DFT results

When a Ga atom (bonded to 4 O; 2.86 Å from the defect) at interstitial H (charge -1; as a hydroxyl; nearest metals Ga at 2.5 Å, Zn at 2.5 Å, Ga at 2.9 Å, Zn at 2.9 Å and Zn at 3.2 Å) in amorphous InGaZnO4 of low density (4.75 g/cm³) is calculated with LAK on r2SCAN geometries (remark: such values missed their lab check; a learned potential made the glass; metals trap two of the electrons, and in HSE06 such forms are almost never as stable as charge +1; includes a lasting rearrangement of the glass), the quadrupole coupling C_Q of ⁷¹Ga is 17.6 MHz.
When a Ga atom (bonded to 5 O at 1.87 to 2.04 Å) in amorphous indium gallium oxide with an atomic In:Ga ratio of 1:2 (defect-free, quenched sample 2) is calculated with DFT (r2SCAN) (remark: such values missed their lab check; a learned potential made the glass), the quadrupole coupling C_Q of ⁷¹Ga is -13.2 MHz and the field-gradient asymmetry η is 0.43.
When a Ga atom (bonded to 6 O at 1.89 to 2.12 Å) in amorphous In-Ga-Zn oxide (In:Ga:Zn = 1:1:2) (defect-free, quenched sample 6) is calculated with LAK on r2SCAN geometries (remark: such values missed their lab check; a learned potential made the glass), the quadrupole coupling C_Q of ⁷¹Ga is 11.6 MHz.
We ran DFT (r2SCAN) on a Ga atom (bonded to 5 O; to 4 O without the defect; 3.41 Å from the defect) at an O vacancy holding two H (charge 0; as two H on metals; the missing O was bonded to 3 Ga; nearest metals Ga at 1.6 Å, Ga at 1.8 Å, Ga at 2.7 Å, Ga at 2.8 Å and Ga at 3.4 Å) in amorphous Ga2O3 (remark: such values missed their lab check; a learned potential made the glass) and found that its quadrupole coupling C_Q of ⁷¹Ga is 20.0 MHz and its field-gradient asymmetry η is 0.24.
We ran LAK on r2SCAN geometries on a Ga atom (bonded to 4 O; 3.36 Å from the defect) at interstitial H (charge -1; as H on metal; nearest metals Ga at 1.6 Å, Ga at 2.5 Å, In at 2.7 Å, Ga at 2.9 Å and Ga at 3.4 Å) in amorphous In-Ga-Zn-O (In:Ga:Zn = 1:4:1) (remark: such values missed their lab check; a learned potential made the glass; usually not the lowest form at this charge) and found that its quadrupole coupling C_Q of ⁷¹Ga is -14.4 MHz.
When a Ga atom (bonded to 4 O at 1.80 to 1.86 Å) in amorphous gallium zinc oxide with an atomic Ga:Zn ratio of 1:5 (defect-free, quenched sample 1) is calculated with r2SCAN with semicore states (remark: such values missed their lab check; a learned potential made the glass), the quadrupole coupling C_Q of ⁷¹Ga is 19.2 MHz.
We ran HSE06 on r2SCAN geometries on a Ga atom (bonded to 4 O; 3.62 Å from the defect) at an O vacancy holding one H (charge -1; as H on metal; the missing O was bonded to 2 In, 1 Ga and 1 Zn; nearest metals Ga at 1.8 Å, In at 1.9 Å, Zn at 2.6 Å, In at 3.0 Å and Ga at 3.6 Å) in amorphous In-Ga-Zn-O (In:Ga:Zn = 1:3:2) (remark: such values missed their lab check; a learned potential made the glass; it may ionize in a larger cell; metals trap two of the electrons, and in HSE06 such forms are almost never as stable as charge +1) and found that its quadrupole coupling C_Q of ⁷¹Ga is -18.1 MHz.
We ran DFT (r2SCAN) on a Ga atom (bonded to 4 O; 3.82 Å from the defect) at an O vacancy (charge +2; the missing O was bonded to 3 In and 1 Ga; nearest metals In at 2.2 Å, Ga at 2.3 Å, In at 2.5 Å, In at 2.6 Å and Ga at 3.8 Å) in amorphous indium gallium oxide with an atomic In:Ga ratio of 1:1 (remark: such values missed their lab check; a learned potential made the glass) and found that its quadrupole coupling C_Q of ⁷¹Ga is -21.9 MHz and its field-gradient asymmetry η is 0.54.
We ran HSE06 on r2SCAN geometries on a Ga atom (bonded to 5 O at 1.89 to 1.95 Å) in amorphous gallium zinc oxide with an atomic Ga:Zn ratio of 5:1 (defect-free, quenched sample 1) (remark: such values missed their lab check; a learned potential made the glass) and found that its quadrupole coupling C_Q of ⁷¹Ga is 15.9 MHz.
We ran HSE06 on r2SCAN geometries on a Ga atom (bonded to 4 O; 2.40 Å from the defect) at an O vacancy (charge +2; the missing O was bonded to 2 In and 1 Ga; nearest metals In at 2.1 Å, Ga at 2.4 Å, In at 2.8 Å, In at 3.1 Å and In at 3.5 Å) in amorphous In-Ga oxide (In:Ga = 3:1) (remark: such values missed their lab check; a learned potential made the glass; includes a lasting rearrangement of the glass) and found that its quadrupole coupling C_Q of ⁷¹Ga is 18.6 MHz.
We ran LAK on r2SCAN geometries on a Ga atom (neighbours O at 1.86, 1.88, 1.95 and 2.02 Å; H at 1.74 Å; nearest metal Ga at 2.86 Å; 1.63 Å from the defect) at an O vacancy holding two H (charge +2; as one H on metal and a hydroxyl; the missing O was bonded to 3 Ga; nearest metals Ga at 1.6 Å, Ga at 2.0 Å, Ga at 2.7 Å, Ga at 3.4 Å and Ga at 3.4 Å) in amorphous gallium zinc oxide with an atomic Ga:Zn ratio of 2:1 (remark: such values missed their lab check; a learned potential made the glass; includes a lasting rearrangement of the glass) and found that its quadrupole coupling C_Q of ⁷¹Ga is 24.1 MHz and its field-gradient asymmetry η is 0.29.
We ran LAK on r2SCAN geometries on a Ga atom (bonded to 5 O; 3.57 Å from the defect) at interstitial H (charge -1; as a hydroxyl; nearest metals Ga at 2.5 Å, In at 2.6 Å, Ga at 2.7 Å, Ga at 3.0 Å and Ga at 3.1 Å) in amorphous indium gallium oxide with an atomic In:Ga ratio of 1:5 (remark: such values missed their lab check; a learned potential made the glass; metals trap two of the electrons, and in HSE06 such forms are almost never as stable as charge +1) and found that its quadrupole coupling C_Q of ⁷¹Ga is -17.8 MHz.
We ran DFT (r2SCAN) on a Ga atom (bonded to 4 O; 3.61 Å from the defect) at interstitial H (charge -1; as H on metal; nearest metals Zn at 1.7 Å, In at 1.8 Å, In at 2.4 Å, In at 3.1 Å and Zn at 3.6 Å) in amorphous In-Ga-Zn-O (In:Ga:Zn = 2:1:2) (remark: such values missed their lab check; a learned potential made the glass; usually not the lowest form at this charge) and found that its quadrupole coupling C_Q of ⁷¹Ga is 21.3 MHz and its field-gradient asymmetry η is 0.43.
When a Ga atom (bonded to 4 O; 2.92 Å from the defect) at an O vacancy holding two H (charge +2; as one H on metal and a hydroxyl; the missing O was bonded to 3 In and 1 Ga; nearest metals Ga at 1.8 Å, In at 2.3 Å, In at 2.3 Å, In at 2.3 Å and In at 3.5 Å) in amorphous In-Ga-Zn-O (In:Ga:Zn = 5:1:3) is calculated with DFT (r2SCAN) (remark: such values missed their lab check; a learned potential made the glass), the quadrupole coupling C_Q of ⁷¹Ga is 7.6 MHz and the field-gradient asymmetry η is 0.16.
We ran DFT (r2SCAN) on a Ga atom (bonded to 4 O at 1.81 to 1.92 Å) (the higher in coupling of 2 such) in amorphous In-Ga-Zn-O (In:Ga:Zn = 4:2:3) (defect-free, quenched sample 4) (remark: such values missed their lab check; a learned potential made the glass) and found that its quadrupole coupling C_Q of ⁷¹Ga is 20.4 MHz and its field-gradient asymmetry η is 0.61.
When a Ga atom (bonded to 4 O; 3.66 Å from the defect) at interstitial H (charge -1; as H on metal; nearest metals Zn at 1.7 Å, Zn at 1.7 Å, Zn at 2.6 Å, Ga at 2.6 Å and Zn at 3.4 Å) in amorphous gallium zinc oxide with an atomic Ga:Zn ratio of 1:2 is calculated with LAK on r2SCAN geometries (remark: such values missed their lab check; a learned potential made the glass; usually not the lowest form at this charge), the quadrupole coupling C_Q of ⁷¹Ga is 29.1 MHz.
When a Ga atom (bonded to 6 O; 2.52 Å from the defect) at interstitial H (charge +1; as a hydroxyl; nearest metals Ga at 2.3 Å, In at 2.4 Å, Ga at 2.5 Å, Ga at 2.8 Å and In at 3.0 Å) in amorphous In-Ga-Zn-O (In:Ga:Zn = 2:1:1) is calculated with LAK on r2SCAN geometries (remark: such values missed their lab check; a learned potential made the glass), the quadrupole coupling C_Q of ⁷¹Ga is 12.4 MHz.
When a Ga atom (bonded to 4 O; 3.42 Å from the defect) at an O vacancy holding one H (charge +1; as H on metal; the missing O was bonded to 1 In and 2 Ga; nearest metals Ga at 1.8 Å, In at 2.2 Å, Ga at 2.9 Å, Ga at 3.4 Å and Ga at 3.6 Å) in amorphous In-Ga-Zn oxide (In:Ga:Zn = 2:3:1) is calculated with LAK on r2SCAN geometries (remark: such values missed their lab check; a learned potential made the glass; includes a lasting rearrangement of the glass), the quadrupole coupling C_Q of ⁷¹Ga is 11.9 MHz.
When a Ga atom (bonded to 4 O; 3.29 Å from the defect) at interstitial H (charge +1; as a hydroxyl; nearest metals Ga at 2.4 Å, In at 2.6 Å, In at 2.7 Å, In at 2.9 Å and In at 3.0 Å) in amorphous In-Ga-Zn oxide (In:Ga:Zn = 1:2:1) is calculated with LAK on r2SCAN geometries (remark: such values missed their lab check; a learned potential made the glass), the quadrupole coupling C_Q of ⁷¹Ga is 20.0 MHz.
When a Ga atom (neighbours O at 1.83, 1.86, 1.86, 1.93 and 2.15 Å; nearest metal Zn at 2.80 Å; 2.6 Å from the defect) at interstitial H (charge +1; as a hydroxyl; nearest metals Ga at 2.6 Å, In at 2.6 Å, In at 2.6 Å, In at 3.0 Å and Zn at 3.2 Å) in amorphous In-Ga-Zn oxide (In:Ga:Zn = 3:1:1) is calculated with LAK on r2SCAN geometries (remark: such values missed their lab check; a learned potential made the glass), the quadrupole coupling C_Q of ⁷¹Ga is -19.8 MHz and the field-gradient asymmetry η is 0.55.